Task: estimate the DFT (r2SCAN) result for vacancy-assisted chromium migration in Ta2C (tantalum hemicarbide) (P-3m1) (substituting for Ta, as a complex with a vacant Ta site) (remark: not checked against measurements; activation energies built on it missed their lab check).
Answer: migration barrier (within the (001) plane) 3.29 eV, upper bound on the migration barrier (in all three dimensions) 4.83 eV and top of the highest hop in which the guest moves (above the lowest guest-vacancy pair) 2.59 eV

Task: estimate the r²SCAN+rVV10 on rev-vdW-DF2 geometries result for an ordered monolayer of the phosphonic acid C11H25O3P (R-PO(OH)2 → RPO3H* + ½ H2, R = undecyl) on Ta(110) (clean surface) (surface density 5.21 molecules per nm², 2 in each cell) (remark: not checked against measurements).
Answer: reaction energy per molecule (from the uncoated surface and the gas, negative if favourable) -4.12 eV and work function of the uncoated surface 5.00 eV